First-principles data

transition-state theory on optB88-vdW//r2SCAN+rVV10 run on amorphous Ta2O5 with 4.7 OH/nm², MoCl5 adsorbed on a full inhibitor layer of trimethoxy(propyl)silane (bound by Si(nPr)(OMe)3 + H* → SiC5H13O2* + CH4O; 1.6 per nm²), less one molecule per cell,, 1.27 nm² of surface per supercell (remark: not checked against measurements; one patch of a glass that a learned potential made; the slab has a lower form; with estimated vibrations) finished: Arrhenius activation energy of molecular desorption at 400 °C = 1.42 eV, log10 of the molecular desorption rate constant in s⁻¹ at 250 °C = 4.0, log10 of the molecular desorption rate constant in s⁻¹ at 400 °C = 7.1, log10 of the molecular desorption rate constant in s⁻¹ at 550 °C = 9.0
transition-state theory on optB88-vdW//r2SCAN+rVV10 run on amorphous Si3N4, surface groups: 4.3 NH2/nm² + 4.3 NH/nm², bis(acetylacetonato)dicarbonylruthenium adsorbed, 2.33 nm² of surface per supercell (remark: not checked against measurements; one patch of a glass that a learned potential made; the slab has a lower form) finished: Arrhenius activation energy of molecular desorption at 250 °C = 1.10 eV, log10 of the molecular desorption rate constant in s⁻¹ at 150 °C = 6.4, log10 of the molecular desorption rate constant in s⁻¹ at 250 °C = 8.9, log10 of the molecular desorption rate constant in s⁻¹ at 350 °C = 10.6, log10 of the molecular desorption rate constant in s⁻¹ at 450 °C = 11.8
transition-state theory on optB88-vdW//r2SCAN+rVV10 run on Ru(0001), with a quarter layer of O in hcp hollows (2×2), tetrakis(dimethylamido)hafnium adsorbed on a full inhibitor layer of aniline (bound by aniline → C6H6N* + ½ H2; 4.0 per nm²), less one molecule per cell,, 1.76 nm² cell (remark: not checked against measurements; with estimated vibrations) finished: Arrhenius activation energy of molecular desorption at 250 °C = 1.21 eV, log10 of the molecular desorption rate constant in s⁻¹ at 150 °C = 4.6, log10 of the molecular desorption rate constant in s⁻¹ at 250 °C = 7.4, log10 of the molecular desorption rate constant in s⁻¹ at 350 °C = 9.3
transition-state theory on r2SCAN+rVV10 run on (2×1)-reconstructed Si(100) with each dimer capped by one OH and one H (OH groups all on the same side of the row), MoOCl4 adsorbed, 1.18 nm² of surface per supercell (remark: not checked against measurements; an electron probably moves on adsorption) finished: Arrhenius activation energy of molecular desorption at 250 °C = 1.20 eV, base-10 logarithm of the Arrhenius A factor for non-dissociative desorption in s⁻¹ at 250 °C = 17.0, log10 of the molecular desorption rate constant in s⁻¹ at 150 °C = 2.7, log10 of the molecular desorption rate constant in s⁻¹ at 250 °C = 5.4, log10 of the molecular desorption rate constant in s⁻¹ at 350 °C = 7.3, log10 of the molecular desorption rate constant in s⁻¹ at 450 °C = 8.6
transition-state theory on HSE06-D3(BJ)//r2SCAN+rVV10 run on amorphous SiO2 with 4.1 OH per nm², dicarbonyl(methylcyclopentadienyl)(nitrosyl)molybdenum adsorbed on a full inhibitor layer of bis(dimethylamino)dimethylsilane (bound by SiMe2(NMe2)2 + H* → SiC4H12N* + C2H7N; 2.1 per nm²), 1.45 nm² cell (remark: not checked against measurements; one patch of a glass that a learned potential made; the slab has a lower form; with estimated vibrations) finished: Arrhenius activation energy of molecular desorption at 250 °C = 0.71 eV, log10 of the molecular desorption rate constant in s⁻¹ at 150 °C = 9.4, log10 of the molecular desorption rate constant in s⁻¹ at 250 °C = 11.1, log10 of the molecular desorption rate constant in s⁻¹ at 350 °C = 12.2
transition-state theory on rev-vdW-DF2//r2SCAN+rVV10 run on TiN (100), bare, MoCl5 adsorbed on a full inhibitor layer of benzenethiol (bound by PhSH → C6H5S* + ½ H2; 2.8 per nm²), 1.78 nm² of surface per supercell (remark: not checked against measurements; with estimated vibrations) finished: Arrhenius activation energy of molecular desorption at 400 °C = 2.37 eV, log10 of the molecular desorption rate constant in s⁻¹ at 250 °C = -3.5, log10 of the molecular desorption rate constant in s⁻¹ at 400 °C = 1.6, log10 of the molecular desorption rate constant in s⁻¹ at 550 °C = 4.8
transition-state theory on r2SCAN+rVV10 run on amorphous Al2O3 with 7.2 OH/nm², MoCl5 adsorbed on a full inhibitor layer of FC6H4NH2 (bound by FC6H4NH2 + OH* → C6H5NF* + H2O; 3.6 per nm²), less one molecule per cell,, 1.11 nm² of surface per supercell (remark: not checked against measurements; one patch of a glass that a learned potential made; the slab has a lower form; with estimated vibrations) finished: Arrhenius activation energy of molecular desorption at 400 °C = 1.49 eV, base-10 logarithm of the Arrhenius A factor for non-dissociative desorption in s⁻¹ at 400 °C = 19.1, log10 of the molecular desorption rate constant in s⁻¹ at 250 °C = 4.7, log10 of the molecular desorption rate constant in s⁻¹ at 400 °C = 7.9, log10 of the molecular desorption rate constant in s⁻¹ at 550 °C = 10.0
transition-state theory on r2SCAN+rVV10 run on OH-terminated wurtzite ZnO(0001) with a bridging hydroxyl density of 5.6 nm⁻², bis(ethylcyclopentadienyl)ruthenium adsorbed on a full inhibitor layer of (dimethylamino)trimethylsilane (bound by SiMe3(NMe2) + H* → SiC3H9* + C2H7N; 2.8 per nm²), less one molecule per cell,, 1.44 nm² of surface per supercell (remark: not checked against measurements; the polar slab has an unscreened field; with estimated vibrations) finished: Arrhenius activation energy of molecular desorption at 250 °C = 0.92 eV, base-10 logarithm of the Arrhenius A factor for non-dissociative desorption in s⁻¹ at 250 °C = 18.2, log10 of the molecular desorption rate constant in s⁻¹ at 150 °C = 7.2, log10 of the molecular desorption rate constant in s⁻¹ at 250 °C = 9.4, log10 of the molecular desorption rate constant in s⁻¹ at 350 °C = 10.8
transition-state theory on r2SCAN+rVV10 run on clean W(110), tetrakis(dimethylamido)hafnium adsorbed on a full inhibitor layer of acetone (bound by acetone → C3H5O* + ½ H2; 4.7 per nm²), 1.48 nm² of surface per supercell (remark: not checked against measurements; with estimated vibrations) finished: Arrhenius activation energy of molecular desorption at 250 °C = 0.69 eV, base-10 logarithm of the Arrhenius A factor for non-dissociative desorption in s⁻¹ at 250 °C = 19.1, log10 of the molecular desorption rate constant in s⁻¹ at 150 °C = 10.8, log10 of the molecular desorption rate constant in s⁻¹ at 250 °C = 12.4
transition-state theory on r2SCAN+rVV10 run on clean Mo(110), H2 adsorbed on a full inhibitor layer of benzenethiol (bound by PhSH → C6H5S* + ½ H2; 2.0 per nm²), 1.54 nm² of surface per supercell (remark: this method missed its lab check on layers' densities and losses; includes a rearrangement of the surface) finished: Arrhenius activation energy of molecular desorption at 250 °C = 0.22 eV, base-10 logarithm of the Arrhenius A factor for non-dissociative desorption in s⁻¹ at 250 °C = 15.0, log10 of the molecular desorption rate constant in s⁻¹ at 150 °C = 12.4, log10 of the molecular desorption rate constant in s⁻¹ at 250 °C = 12.9
transition-state theory on r2SCAN+rVV10 run on amorphous HfO2 with 6.7 OH/nm², tetraisopropoxohafnium adsorbed, 2.39 nm² of surface per supercell (remark: not checked against measurements; one patch of a glass that a learned potential made) finished: Arrhenius activation energy of molecular desorption at 250 °C = 3.40 eV, base-10 logarithm of the Arrhenius A factor for non-dissociative desorption in s⁻¹ at 250 °C = 23.5, log10 of the molecular desorption rate constant in s⁻¹ at 150 °C = -17.0, log10 of the molecular desorption rate constant in s⁻¹ at 250 °C = -9.3, log10 of the molecular desorption rate constant in s⁻¹ at 350 °C = -4.0, log10 of the molecular desorption rate constant in s⁻¹ at 450 °C = -0.3
transition-state theory on rev-vdW-DF2//r2SCAN+rVV10 run on bare Pt(111), (2,4-dimethylpentadienyl)(ethylcyclopentadienyl)ruthenium adsorbed, 1.07 nm² cell (remark: this method missed its lab check on desorption; its electronic state is in doubt; the adsorbed molecule has a nearly broken bond) finished: Arrhenius activation energy of molecular desorption at 250 °C = 2.56 eV, log10 of the molecular desorption rate constant in s⁻¹ at 150 °C = -10.2, log10 of the molecular desorption rate constant in s⁻¹ at 250 °C = -4.4, log10 of the molecular desorption rate constant in s⁻¹ at 350 °C = -0.4, log10 of the molecular desorption rate constant in s⁻¹ at 450 °C = 2.4
transition-state theory on rev-vdW-DF2//r2SCAN+rVV10 run on amorphous MoO3, OH coverage 4.1 nm⁻² (native MoOx model), MoCl5 adsorbed on a full inhibitor layer of bis(dimethylamino)dimethylsilane (bound by SiMe2(NMe2)2 + H* → SiC4H12N* + C2H7N; 2.0 per nm²), less one molecule per cell,, 1.46 nm² of surface per supercell (remark: not checked against measurements; it binds more strongly between the inhibitors; one patch of a glass that a learned potential made; rates may be too high at low temperature; with estimated vibrations) finished: Arrhenius activation energy of molecular desorption at 400 °C = 1.18 eV, log10 of the molecular desorption rate constant in s⁻¹ at 250 °C = 6.0, log10 of the molecular desorption rate constant in s⁻¹ at 400 °C = 8.5, log10 of the molecular desorption rate constant in s⁻¹ at 550 °C = 10.1
transition-state theory on ωB97M-V//r2SCAN+rVV10 run on (0001) facet of hexagonal La2O3 bearing 10.0 hydroxyl (OH) groups per square nanometer, HfCl4 adsorbed on a full inhibitor layer of aniline (bound by aniline + OH* → C6H6N* + H2O; 3.3 per nm²), less one molecule per cell,, 1.20 nm² of surface per supercell (remark: not checked against measurements; the slab has a lower form; the surface has many forms, and lower ones may exist; with estimated vibrations) finished: Arrhenius activation energy of molecular desorption at 250 °C = 1.88 eV, log10 of the molecular desorption rate constant in s⁻¹ at 150 °C = -3.2, log10 of the molecular desorption rate constant in s⁻¹ at 250 °C = 1.1, log10 of the molecular desorption rate constant in s⁻¹ at 350 °C = 4.0
transition-state theory on r2SCAN+rVV10 run on bare c-TaN(100) (distorted), trimethoxy(propyl)silane adsorbed, 1.54 nm² of surface per supercell (remark: not checked against measurements; a structure isn't fully relaxed; the ideal slab's distortion is peculiar to this cell) finished: Arrhenius activation energy of molecular desorption at 250 °C = 3.17 eV, base-10 logarithm of the Arrhenius A factor for non-dissociative desorption in s⁻¹ at 250 °C = 21.8, log10 of the molecular desorption rate constant in s⁻¹ at 150 °C = -16.0, log10 of the molecular desorption rate constant in s⁻¹ at 250 °C = -8.7, log10 of the molecular desorption rate constant in s⁻¹ at 350 °C = -3.8, log10 of the molecular desorption rate constant in s⁻¹ at 450 °C = -0.3
transition-state theory on rev-vdW-DF2//r2SCAN+rVV10 run on disordered RuO2 layer on Ru(0001), with 3.8 OH per nm² (a model of ruthenium's native oxide), tricarbonyl(trimethylenemethane)ruthenium adsorbed on a full inhibitor layer of 3-hexyne (bound by hexyne → C6H10*; 0.6 per nm²), 1.57 nm² cell (remark: not checked against measurements; its electronic state is in doubt; one patch of a glass that a learned potential made; with estimated vibrations) finished: Arrhenius activation energy of molecular desorption at 250 °C = 0.67 eV, log10 of the molecular desorption rate constant in s⁻¹ at 150 °C = 9.6, log10 of the molecular desorption rate constant in s⁻¹ at 250 °C = 11.1, log10 of the molecular desorption rate constant in s⁻¹ at 350 °C = 12.1
transition-state theory on r2SCAN+rVV10 run on β-Mo2N-type W2N(001), tetragonal, bare, bis(ethylcyclopentadienyl)ruthenium adsorbed on a full inhibitor layer of (dimethylamino)trimethylsilane (bound by SiMe3(NMe2) → SiC5H14N* + ½ H2; 2.0 per nm²), 1.46 nm² of surface per supercell (remark: not checked against measurements; its electronic state is in doubt; the slab has a lower form; with estimated vibrations) finished: Arrhenius activation energy of molecular desorption at 250 °C = 0.95 eV, base-10 logarithm of the Arrhenius A factor for non-dissociative desorption in s⁻¹ at 250 °C = 18.2, log10 of the molecular desorption rate constant in s⁻¹ at 150 °C = 6.9, log10 of the molecular desorption rate constant in s⁻¹ at 250 °C = 9.1, log10 of the molecular desorption rate constant in s⁻¹ at 350 °C = 10.6
transition-state theory on optB88-vdW//r2SCAN+rVV10 run on clean Cu(111), HfCl4 adsorbed on a full inhibitor layer of 1,2-ethanedithiol (bound by ethanedithiol → C2H5S2* + ½ H2; 6.1 per nm²), less one molecule per cell,, 1.48 nm² of surface per supercell (remark: not checked against measurements; the reference layer relaxed to a lower form; with estimated vibrations) finished: Arrhenius activation energy of molecular desorption at 250 °C = 1.20 eV, log10 of the molecular desorption rate constant in s⁻¹ at 150 °C = 2.5, log10 of the molecular desorption rate constant in s⁻¹ at 250 °C = 5.2, log10 of the molecular desorption rate constant in s⁻¹ at 350 °C = 7.1
transition-state theory on rev-vdW-DF2//r2SCAN+rVV10 run on clean Co(0001), H2O adsorbed on a full inhibitor layer of (dimethylamino)trimethylsilane (bound by SiMe3(NMe2) → SiC5H14N* + ½ H2; 2.0 per nm²), 1.47 nm² of surface per supercell (remark: r2SCAN+rVV10 missed its lab check on layers' densities and losses) finished: Arrhenius activation energy of molecular desorption at 250 °C = 0.31 eV, log10 of the molecular desorption rate constant in s⁻¹ at 150 °C = 11.0, log10 of the molecular desorption rate constant in s⁻¹ at 250 °C = 11.7, log10 of the molecular desorption rate constant in s⁻¹ at 350 °C = 12.2, log10 of the molecular desorption rate constant in s⁻¹ at 450 °C = 12.5
transition-state theory on optB88-vdW//r2SCAN+rVV10 run on clean C54-TiSi2(001), H2O adsorbed on a full inhibitor layer of butylphosphonic acid (bound by BuPO3H2 → PC4H10O3* + H*; 3.8 per nm²), 1.57 nm² of surface per supercell (remark: r2SCAN+rVV10 missed its lab check on layers' densities and losses; includes a rearrangement of the surface; the slab has a lower form) finished: Arrhenius activation energy of molecular desorption at 250 °C = 0.65 eV, log10 of the molecular desorption rate constant in s⁻¹ at 150 °C = 9.0, log10 of the molecular desorption rate constant in s⁻¹ at 250 °C = 10.5, log10 of the molecular desorption rate constant in s⁻¹ at 350 °C = 11.5, log10 of the molecular desorption rate constant in s⁻¹ at 450 °C = 12.2
transition-state theory on ωB97M-V//r2SCAN+rVV10 run on hydroxylated m-ZrO2(-111), bridging OH coverage 4.5 nm⁻², MoO2Cl2 adsorbed on a full inhibitor layer of butanethiol (bound by BuSH + OH* → C4H9S* + H2O; 3.0 per nm²), 1.33 nm² of surface per supercell (remark: not checked against measurements; with estimated vibrations) finished: Arrhenius activation energy of molecular desorption at 400 °C = 2.11 eV, log10 of the molecular desorption rate constant in s⁻¹ at 250 °C = -1.7, log10 of the molecular desorption rate constant in s⁻¹ at 400 °C = 2.9, log10 of the molecular desorption rate constant in s⁻¹ at 550 °C = 5.7
transition-state theory on ωB97M-V//r2SCAN+rVV10 run on amorphous WO3 with 4.1 OH per nm² (a model of tungsten's native oxide), carrying the product of O-H* + Ru(C6H6)(chd) → O-Ru(C6H6)(chd·H)*, H2 adsorbed, 1.46 nm² of surface per supercell (remark: not checked against measurements; one patch of a glass that a learned potential made) finished: Arrhenius activation energy of molecular desorption at 250 °C = 0.01 eV, log10 of the molecular desorption rate constant in s⁻¹ at 150 °C = 12.0, log10 of the molecular desorption rate constant in s⁻¹ at 250 °C = 12.0, log10 of the molecular desorption rate constant in s⁻¹ at 350 °C = 12.0, log10 of the molecular desorption rate constant in s⁻¹ at 450 °C = 12.0
transition-state theory on rev-vdW-DF2//r2SCAN+rVV10 run on bare NiSi(010) surface, indexed in Pnma with b as the shortest axis, bis(ethylcyclopentadienyl)ruthenium adsorbed on a full inhibitor layer of aniline (bound by aniline → C6H6N* + H*; 2.7 per nm²), 1.13 nm² of surface per supercell (remark: not checked against measurements; the slab has a lower form; with estimated vibrations) finished: Arrhenius activation energy of molecular desorption at 250 °C = 0.78 eV, log10 of the molecular desorption rate constant in s⁻¹ at 150 °C = 8.9, log10 of the molecular desorption rate constant in s⁻¹ at 250 °C = 10.7, log10 of the molecular desorption rate constant in s⁻¹ at 350 °C = 11.9